With r2SCAN+rVV10, we obtain for HNMe2 adsorbed on bare GaN(10-10) (coverage 1.01 per nm², intact) a distortion energy of the surface on adsorption of 0.22 eV, an energy cost of distorting the adsorbate from its free geometry to its adsorbed geometry of 0.07 eV, an interaction energy of the deformed adsorbate and surface of -2.31 eV and a nonlocal vdW term of the adsorption energy of -0.31 eV.